DFT results

Formula  Case  Method  Remark  Result  expt.
MgEr/ZnO(0001) contact  -  r²SCAN with HSE06 band edges  this method failed its lab check; 4f levels left out  Schottky barrier to the conduction band 0.29 eV; Schottky barrier to the valence band 2.21 eV  -
Im-3m Li(110) on P21/m In6S7(001)  -  r²SCAN+rVV10 with HSE06 band edges  this method failed a lab check: a barrier's change between two metals on one substrate  Schottky barrier to the conduction band -0.03 eV; Schottky barrier to the valence band 0.74 eV  -
Ru(0001) on SrO(001) (rock salt structure)  -  r²SCAN+rVV10 with HSE06 band edges  -  Schottky barrier to the conduction band 3.00 eV  -
TiN(001) on Li2SiO3(100) (lithium metasilicate structure)  -  r²SCAN+rVV10 with HSE06 band edges  -  Schottky barrier to the conduction band 2.12 eV  -
ScP/AlN(10-10) contact  -  r²SCAN with HSE06 band edges  this method failed its lab check  Schottky barrier to the conduction band 1.61 eV; Schottky barrier to the valence band 4.00 eV  -
Se substituting for Ge or Si at the NiSi0.5Ge0.5(010)/Si0.5Ge0.5(001) interface  sheet concentration of 1.62×10¹⁴ atoms/cm²  r2SCAN  a nearly equal site gives another shift; an idealized interface; this method failed its lab check  Schottky barrier height for electrons 0.52 eV; p-type Schottky barrier height 0.08 eV  -
film of Cu(111) on rock salt-type NaCl(001)  -  r²SCAN+rVV10 with HSE06 band edges  -  Schottky barrier to the conduction band 3.02 eV  -
body-centered cubic Ta(110)/trigonal Te(10-10) stack  -  r²SCAN+rVV10 with HSE06 band edges  this method failed a lab check: a barrier's change between two metals on one substrate  Schottky barrier to the conduction band 0.42 eV; Schottky barrier to the valence band -0.01 eV  -
film of Rh(001) on Mg-terminated cubic perovskite-type KMgF3(001)  -  r²SCAN+rVV10 with HSE06 band edges  -  Schottky barrier to the conduction band 4.77 eV  -
hexagonal AuSn(10-11)/monoclinic CuNbO3(110) stack  -  r²SCAN+rVV10 with HSE06 band edges  this method failed a lab check: a barrier's change between two metals on one substrate  Schottky barrier to the conduction band 0.29 eV; Schottky barrier to the valence band 1.96 eV  -
ScSi/Si(110) contact, with segregated H  -  r²SCAN with HSE06 band edges  this method failed its lab check  Schottky barrier to the conduction band 0.37 eV; Schottky barrier to the valence band 0.75 eV  -
film of In(101) on rock salt-type ScN(001)  -  r²SCAN+rVV10 with HSE06 band edges  -  Schottky barrier to the conduction band -0.38 eV  -
L12 NbRh3(111)/tetragonal SrCu2O2(100) stack  -  r²SCAN+rVV10 with HSE06 band edges  this method failed a lab check: a barrier's change between two metals on one substrate  Schottky barrier to the conduction band 1.66 eV; Schottky barrier to the valence band 1.44 eV  -
ZrNi3/ZnO(000-1) contact  -  r²SCAN with HSE06 band edges  this method failed its lab check  Schottky barrier to the conduction band -0.71 eV; Schottky barrier to the valence band 3.21 eV  -
P63/mmc WB2(10-12) on Fm-3m MgO(100)  -  r²SCAN+rVV10 with HSE06 band edges  this method failed a lab check: a barrier's change between two metals on one substrate  Schottky barrier to the conduction band 3.44 eV; Schottky barrier to the valence band 3.25 eV  -
Tl/AlGaN2(10-10) contact  -  r²SCAN with HSE06 band edges  this method failed its lab check  Schottky barrier to the conduction band 2.12 eV; Schottky barrier to the valence band 2.06 eV  -
SrVO3/diamond(111) contact  -  r²SCAN with HSE06 band edges  this method failed its lab check  Schottky barrier to the conduction band 3.60 eV; Schottky barrier to the valence band 1.69 eV  -
3C-Ag(100)/trigonal La2O2S(0001) stack  -  r²SCAN+rVV10 with HSE06 band edges  this method failed a lab check: a barrier's change between two metals on one substrate  Schottky barrier to the conduction band 1.81 eV; Schottky barrier to the valence band 2.27 eV  -
Rh(111) on Sr-ended SrHfO3(101) (orthorhombic perovskite structure)  -  r²SCAN+rVV10 with HSE06 band edges  -  Schottky barrier to the conduction band 2.89 eV  -
Au(001) on Al2O3(0001) (corundum structure)  -  r²SCAN+rVV10 with HSE06 band edges  -  Schottky barrier to the conduction band 5.81 eV  Au on Al2O3 (amorphous): Schottky barrier for electrons 4.1 eV (ALD film on (100) Si, not crystallized, internal photoemission)
Ti5Si3/Si(110) contact, with segregated S  -  r²SCAN with HSE06 band edges  this method failed its lab check  Schottky barrier to the conduction band 0.31 eV; Schottky barrier to the valence band 0.80 eV  -
TiN(001) on ZnGa2O4(001) (spinel structure)  -  r²SCAN+rVV10 with HSE06 band edges  -  Schottky barrier to the conduction band -0.19 eV  -
L12 TmIn3(100)/SiC(110) (F-43m) stack  -  r²SCAN+rVV10 with HSE06 band edges  this method failed a lab check: a barrier's change between two metals on one substrate; 4f levels left out  Schottky barrier to the conduction band 0.85 eV; Schottky barrier to the valence band 1.37 eV  -
I4/mmm Gd2BiO2(001) on Fd-3m CoAl2O4(100)  -  r²SCAN+rVV10 with HSE06 band edges  this method failed a lab check: a barrier's change between two metals on one substrate; 4f levels left out  Schottky barrier to the conduction band 2.84 eV; Schottky barrier to the valence band 2.25 eV  -
Ta2Ni/AlN(0001) contact  -  r²SCAN with HSE06 band edges  this method failed its lab check  Schottky barrier to the conduction band 2.92 eV; Schottky barrier to the valence band 2.69 eV  -
Pb/GaN(000-1) contact  -  r²SCAN with HSE06 band edges  this method failed its lab check  Schottky barrier to the conduction band 1.56 eV; Schottky barrier to the valence band 1.60 eV  Pb on GaN: Schottky barrier for electrons 0.73 eV ((0001) face, laterally homogeneous, extrapolated to n=1, I/V)
amorphous Al0.8Zn0.2O1.4 on 4H-SiC  -  r²SCAN with hybrid band edges  a learned potential made the glass; this method failed a lab check: barrier for electrons  ΔE_c (barrier for electrons) 0.254 eV  -
RhTe2/Ge(110) contact  -  r²SCAN with HSE06 band edges  this method failed its lab check  Schottky barrier to the conduction band 0.66 eV; Schottky barrier to the valence band -0.01 eV  -
Rh(111) on CdF2(111) (fluorite structure)  -  r²SCAN+rVV10 with HSE06 band edges  -  Schottky barrier to the conduction band 0.85 eV  -
hexagonal close-packed Os(10-11)/rhombohedral KBrO3(11-20) stack  -  r²SCAN+rVV10 with HSE06 band edges  this method failed a lab check: a barrier's change between two metals on one substrate  Schottky barrier to the conduction band 2.12 eV; Schottky barrier to the valence band 2.66 eV  -
Rh2Si/Si(111) contact, with segregated Sb  -  r²SCAN with HSE06 band edges  this method failed its lab check  Schottky barrier to the conduction band 0.52 eV; Schottky barrier to the valence band 0.60 eV  -
orthorhombic TiSi(110)/layered hexagonal MgMoN2(0001) stack  -  r²SCAN+rVV10 with HSE06 band edges  this method failed a lab check: a barrier's change between two metals on one substrate  Schottky barrier to the conduction band 1.45 eV; Schottky barrier to the valence band -0.17 eV  -